With DFT (r2SCAN), we obtain for La5Pt4Au (Immm) a shear elastic modulus of 28.0 GPa, an E of 74.6 GPa, a ν of 0.33, a crystallographic density D_x of 10 g/cm^3, a B of 74.8 GPa and a universal anisotropy factor A_U of 0.89. Calculations on CsMoO2(NO3)3 (C2) with DFT (r2SCAN) yield a shear elastic modulus of 5.7 GPa, an E of 14.8 GPa, a ν of 0.29, a crystallographic density D_x of 2.97 g/cm^3, a B of 11.2 GPa and a universal anisotropy factor A_U of 0.64.